compound & space group & case & method & result \\
\hline
Pd$_2$PuSi$_2$ & No. 139 & (110) biaxial strain, ε = +0.8% & r²SCAN & magnetic moment per atom 0.00 Bohr magnetons per atom \\
Bi$_2$GaHf$_4$Zr$_2$ & No. 38 & - & MACE-MPA-0 (machine-learned potential) & E$_{form}$ -0.32 eV/atom \\